Calculated properties

According to r2SCAN, a (102)-oriented θ-Ga2Cu surface (space group #123) has a surface energy σ of 1.01 J/m^2.

According to PBEsol, a (101)-oriented PtHfGe surface (space group #62) has a surface energy σ of 2.01 J/m^2.

At the LDA level, a (103)-oriented In2MgS4 surface (space group #74) shows a surface energy σ of 0.67 J/m^2.

According to r2SCAN, a (105)-oriented AlRe2 surface (space group #139) has a surface energy σ of 3.09 J/m^2.

According to r²SCAN+rVV10, a (100)-oriented Sc2GeTe4 surface (space group #12) has a surface energy σ of 0.24 J/m^2.

According to r2SCAN, a (101)-oriented γ-AlTi surface has a surface energy σ of 1.68 J/m^2.

At the r2SCAN level, the (010) surface of Ag2HgSnTe3S (space group Cm) shows a surface energy σ of 0.30 J/m^2.

At the r2SCAN level, a (107)-oriented W2V2TaSi10 surface (space group #139) shows a surface energy σ of 2.29 J/m^2.

At the r²SCAN+rVV10 level, a (123)-oriented SnZnAg2S4 surface (space group #82) (remark: may be polar) shows a surface energy σ of 0.67 J/m^2.

According to r²SCAN+rVV10, a (01-18)-oriented rhombohedral InSe surface (remark: may be polar) has a surface energy σ of 0.54 J/m^2.

At the r2SCAN level, a (0001)-oriented Cu8Ni surface (space group #164) shows a surface energy σ of 1.58 J/m^2.

According to r²SCAN+rVV10, a (100)-oriented Ruddlesden-Popper Zr2Ba3S7 surface (space group #139) has a surface energy σ of 0.65 J/m^2.

According to r2SCAN, a (10-1)-oriented Ir7Co24MgSc16 surface (space group #12) has a surface energy σ of 1.99 J/m^2.

According to r2SCAN, a (111)-oriented Zn2RhCe surface (space group #63) has a surface energy σ of 1.26 J/m^2.

According to PBEsol, a (20-1)-oriented PtY2Ge surface (space group #11) has a surface energy σ of 1.27 J/m^2.

According to r²SCAN+rVV10, a (110)-oriented In2CuAgSe4 surface (space group #82) has a surface energy σ of 0.50 J/m^2.

At the r²SCAN+rVV10 level, a (02-21)-oriented ordered HgTe0.5Se0.5 surface (space group #160) shows a surface energy σ of 0.31 J/m^2.

At the r2SCAN level, a (20-3)-oriented PdCuKSe5 surface (space group #11) shows a surface energy σ of 0.35 J/m^2.

According to r²SCAN+rVV10, a (21-34)-oriented ordered PbTe0.5Se0.5 surface (space group #166) has a surface energy σ of 0.42 J/m^2.

According to r²SCAN+rVV10, a (0001)-oriented ordered Bi2Te2.5S0.5 surface (space group #166) has a surface energy σ of 0.15 J/m^2.

According to r²SCAN+rVV10, a (01-13)-oriented 1T-SiTe2 surface has a surface energy σ of 0.18 J/m^2.

According to r2SCAN, a (012)-oriented GaInGeS surface (space group #24) has a surface energy σ of 0.62 J/m^2.

According to r²SCAN+rVV10, a (10-1)-oriented BiN9 surface (space group #2) has a surface energy σ of 0.36 J/m^2.

At the r2SCAN level, a (100)-oriented CdBeGe2As4 surface (space group #82) shows a surface energy σ of 0.61 J/m^2.